## orthorhombic LaTiSbO6 [Pna2_1]
r2SCAN results
volume: 12.6 Å³/atom

## tetragonal intermetallic Ba2In3Al5 [P-4m2]
r2SCAN results
unscreened plasma energy of free electrons: 3.75 eV
least unscreened plasma energy over polarisations: 1.49 eV
lowest plasmon: 11.30 eV
sunlight absorbed by an opaque piece: 39 %
daylight through a 10 nm film: 14 %
width of hyperbolic range: 0.00 eV